Computed values

Task: estimate the r²SCAN result for Ti2N2O [Cmc21, No. 36] (remark: doubtful).
Answer: orientationally averaged effective hole mass (harmonic average) 1.820 m₀

Q: What does PBE give for M'-YTaO4 (ε = +1.6% along [100], all other strain components zero)?
A: The orientationally averaged effective hole mass (harmonic average) is 2.250 m₀, the strain energy Es is 2.584 meV/atom and the σ (uniaxial, tension positive) is 4.475 GPa.

Task: estimate the r²SCAN result for HfZrGe2O8 [I-4, No. 82] (-1% isotropic strain within the (001) plane) (remark: doubtful).
Answer: orientationally averaged effective hole mass (harmonic average) 1.452 m₀

Q: What does PBEsol give for SiO2 [Ima2, No. 46] (-1.6% isotropic strain within the (001) plane) (remark: doubtful)?
A: The orientationally averaged effective hole mass (harmonic average) is 3.464 m₀.